Simulation summary

AgCu7 (Fm-3m, No. 225) / DFT (r2SCAN) / reflectance at 555 nm: 67 % / contrast of the reflectance between polarisations at 555 nm: 0 points